Computed values

[WO<sub>2</sub>F<sub>3</sub>(OH)]3- (solvent: water), spin doublet, distorted octahedral coordination
functional: B3LYP-D4/C-PCM with no outer waters
highest harmonic wavenumber: 3770 cm-1

aqueous species Rh(NH<sub>3</sub>)(H<sub>2</sub>O)<sub>5</sub>³⁺, singlet state, octahedral geometry
functional: B3LYP-D4/C-PCM with no outer waters
highest harmonic wavenumber: 3777 cm-1